DFT results

Within r2SCAN+rVV10, a free-standing (001) film of 6 cation layers cut from polar orthorhombic (Pca21) ZrO2 (polar axis c, 1×2 cell, with 2 × (OH⁻ added on the positive face and H⁺ added on the negative face), doped with 1 Ce for Zr per 53 Å² cell, dopants in the outermost cation layer at the polarization's positive face) (remark: not checked against measurements) is found to have an average effective coordination number of Ce of 4.7, a ⟨d_bond⟩ of Ce of 2.201 Å, an average Bader effective charge of Ce of 2.35 e and an avg. bond-vector change (far from dopants) of 0.01 Å. a substrate-free Hf0.5Zr0.5O2 film 6 cation layers thick, cut parallel to the (101) plane of the tetragonal P42/nmc crystal (indexed on a 3.6 × 3.6 × 5.2 Å cell, Hf and Zr in alternate planes, bare, doped with 1 Ce for Hf per 45 Å² cell, dopants in the second cation layer) was studied in r2SCAN+rVV10 (remark: not checked against measurements), where its average effective coordination number of Ce equals 7.8, its ⟨d_bond⟩ of Ce equals 2.305 Å, its average Bader effective charge of Ce equals 2.40 e and its avg. bond-vector change (far from dopants) equals 0.02 Å.